Simulation summary

Within r2SCAN+rVV10, GeO₁₈Pb₅Ti₆ (#99) is found to have a heat of formation of -2.56 eV atom⁻¹.

O₂Ti-II was studied in r2SCAN, where its ρ_calc equals 4.33 g/cc, its energy relative to the most stable decomposition products equals 8 meV/atom and its cohesive energy per atom equals 6.77 eV atom⁻¹. In the lab, it shows a density of 4.37 g/cm³ (srilankite). In the lab, O2Ti (phase not stated) shows a cohesive energy of 6.47 eV per atom.

AgBa₂C (#2) was studied in r2SCAN, where its ρ_calc equals 4.67 g/cc, its energy relative to the most stable decomposition products equals 62 meV/atom, its cohesive energy per atom equals 3.77 eV atom⁻¹ and its electronic DOS g(EF) equals 1.04 per eV per atom.

CEuNi₃Sm₄ (#63) was studied in r2SCAN (remark: 4f moments left out; the magnetic order is undecided), where its maximum magnetic moment on an individual atom equals 7.13 μB, its volume magnetization μ0M equals 0.44 T, its abs(P(EF)) equals 15 % and its E(lowest non-FM order) − E(FM) equals 0.0 meV per magnetic atom.